DFT results

- HgCdTe2 (P-4m2), (112) surface, ending in HgCdTe2 over HgCdTe2: r2SCAN+rVV10 surface energy per unit area 0.31 J m-2
- Sn₅Rh₃Tb₂ (100) (Cmc2₁), outermost layer Sn5Rh3Tb2, subsurface Sn5Rh3Tb2: r²SCAN surface energy per unit area 1.20 J m-2
- CdIn2S4 (Fd-3m), (310) surface, ending in half a plane of InS2 over S: r²SCAN surface energy per unit area 0.55 J m-2
- SnAu₃Sb₂ (110) (I4/mmm), outermost layer SnAu3Sb2, subsurface SnAu3Sb2: r²SCAN surface energy per unit area 0.48 J m-2